Simulation summary

We ran rVV10 on γ-GaSe (+2% uniaxial strain along [1-100], other dimensions held) and found that its strain-induced change in total energy is 2.677 meV per atom and its stress along the uniaxial loading direction (positive for tension) is 1.643 GPa.
We ran BLYP+U on HfTiN2O (I4mm) (+1.6% biaxial strain in the (110) plane) and found that its strain-induced change in total energy is 8.764 meV per atom and its ⟨σ∥⟩ (tension positive) is 5.214 GPa.
We ran PET-MAD-S 1.6 (machine-learned potential) on ZnCdSn3O8 (Cm) (+1.5% uniaxial strain along [010]) and found that its strain-induced change in total energy is 2.041 meV per atom and its stress along the uniaxial loading direction (positive for tension) is 3.382 GPa.
We ran DFT-PBEsol on Rb2Ga2SiGe (P-6m2) (+3% biaxial strain in the (0001) plane) and found that its strain-induced change in total energy is 17.78 meV per atom and its ⟨σ∥⟩ (tension positive) is 2.886 GPa.